Compound & Symmetry & Theory & Result \\
\hline
Ba2Ga2Al & C2/m & r2SCAN meta-GGA & volume 30 Å3/atom \\
Sr2Pd7Al12 & P-6 & r2SCAN meta-GGA & volume 17 Å3/atom \\
NbV2Ga & P4/mmm & r2SCAN meta-GGA & volume dependence of the magnetic moment, ∂ln m/∂ln V 1.99; bulk modulus under hydrostatic loading 138 GPa \\
PaPtCu & P63/mmc & r2SCAN meta-GGA & 6d orbital population per Pa atom (occupied states) 3.3; protactinium 6d band centre (filled states only, Fermi level at zero) -3.04 eV; 5f orbital population per Pa atom (occupied states) 1.7; protactinium 5f band centre (filled states only, Fermi level at zero) -1.36 eV; 5d orbital population per Pt atom (occupied states) 8.7; platinum 5d band centre (filled states only, Fermi level at zero) -3.89 eV \\
LuGa(BO3)2 & R-3 & r2SCAN meta-GGA & energy spacing of the two uppermost valence bands 0.15 eV \\
YCrSnO6 & Cc & r2SCAN+U & average Bader volume of Y 12.9 Å³; average Bader volume of Cr 6.3 Å³; average Bader volume of Sn 9.9 Å³; average Bader volume of O 13.6 Å³ \\
Sc2Mg2Cu2AuZn & P-4m2 & r2SCAN meta-GGA & bulk modulus K 88 GPa \\
C4H10Hg2O6P2 & P21/c & r2SCAN+rVV10 & elastic constant C11 42.5 GPa; elastic constant C12 32.8 GPa; elastic constant C13 31.7 GPa; elastic constant C22 61.8 GPa; elastic constant C23 33.2 GPa; elastic constant C33 55.1 GPa \\
La5AuSi2 & I4/mcm & r2SCAN meta-GGA & avg. Bader charge (La) 1.07 e; avg. Bader charge (Au) -2.14 e; avg. Bader charge (Si) -1.62 e \\
Zr4CBi2N & P-3m1 & r2SCAN meta-GGA & reflectance at a wavelength of 450 nm 46 %; reflectance at a wavelength of 550 nm 49 %; reflectance at a wavelength of 633 nm 53 %; reflectance at a wavelength of 650 nm 54 % \\
Sb3Se4 & C2/m & r2SCAN+rVV10 & unscreened free-electron (Drude) plasma energy 2.67 eV; unscreened plasma energy (minimum over polarisation directions) 1.36 eV; lowest plasmon energy ħω_pl 17.31 eV; opaque-surface solar absorptance α_sol 48 %; visible light transmittance of a 10 nm film 18 %; hyperbolic window width 0.08 eV \\
NaGa(SeO4)2 & C2/m & r2SCAN meta-GGA & electron mass parallel to the b-axis 0.38 m_e; me* at 9° from the (100) plane normal 0.60 m_e; effective mass mn* for electrons 9° away from the c axis 0.78 m_e \\
Ba2CaCuMn2F14 & C2/c & r2SCAN+U & Ca quadrupolar coupling constant CQ (absolute value) 1.87 MHz; Ca NQR frequency ν_NQR (highest line) 0.357 MHz; Vzz at the Cu nucleus -20.2 ×10²¹ V/m²; EFG asymmetry (Cu) 0.10; Cu quadrupolar coupling constant CQ (absolute value) 107 MHz; Cu NQR frequency ν_NQR (highest line) 53.8 MHz \\
SiSeS & C2/m & r2SCAN+rVV10 shifted to the HSE06 gap & refractive index at 589 nm for light polarized at 19° to a 2.09; refractive index (589 nm, 49° from c) 2.25; RI at 589 nm (along b) 2.41 \\
Hf2NiSi3 & Fmmm & r2SCAN meta-GGA & dNN(Ni–Si) 2.13 Å; dNN(Hf–Si) 2.83 Å \\
CsNa2CuS2 & I4/mmm & r2SCAN+rVV10 shifted to the HSE06 gap & optical absorption edge at 1 μm⁻¹ (direct transitions only) 4.06 eV; calculated absorption onset relative to the band gap 0.77 eV; optical absorption edge at 10 μm⁻¹ (direct transitions only) 4.36 eV; linear absorption coefficient (direct transitions, 589 nm) 0.00 per μm; limiting efficiency of a 0.5-micrometre-thick solar cell based on the direct absorption spectrum 0.0 % \\